Computed values

diamond cubic Si [Fd-3m], Pt on Si's site next to Se on Si's site, charge +1, spin 1/2, about C1 symmetry, nucleus: Si with 4 Si at 2.35 to 2.36 Å, 5.97 Å from the atom with the most spin by HSE (remark: sensitive to the k-mesh; rough, as it's sensitive to the k-mesh; the isotropic part lacks core polarization) => ²⁹Si principal hyperfine coupling constant (smallest in magnitude) -18.8 MHz, ²⁹Si hyperfine parameter A$_2$ (principal values ordered by magnitude) -19.4 MHz, silicon-29 hyperfine interaction along the principal axis of strongest coupling -29.8 MHz
3C-SiC [F-43m, No. 216], substitutional magnesium impurity at the silicon site ($\mathrm{Mg_{Si}}$), 3C polytype, charge 0, spin 1, about C3v symmetry, nucleus: Si with 4 C at 1.86 to 1.89 Å, 1.86 Å from the atom with the most spin, mean of 6 alike by HSE (remark: the isotropic part lacks core polarization) => ²⁹Si principal hyperfine coupling constant (smallest in magnitude) 9.85 MHz, ²⁹Si hyperfine parameter A$_2$ (principal values ordered by magnitude) 11.3 MHz, silicon-29 hyperfine interaction along the principal axis of strongest coupling 11.9 MHz
hafnon (HfSiO$_4$), yttrium–fluorine complex ($\mathrm{Y_{Hf}}$–$\mathrm{F_{O}}$), charge -1, spin 1/2, about Cs symmetry, nucleus: Si with 4 O at 1.64 to 1.68 Å, 2.89 Å from the atom with the most spin by HSE (remark: this charge is never the stable one; the isotropic part lacks core polarization) => ²⁹Si principal hyperfine coupling constant (smallest in magnitude) -17.5 MHz, ²⁹Si hyperfine parameter A$_2$ (principal values ordered by magnitude) -17.6 MHz, silicon-29 hyperfine interaction along the principal axis of strongest coupling -41.9 MHz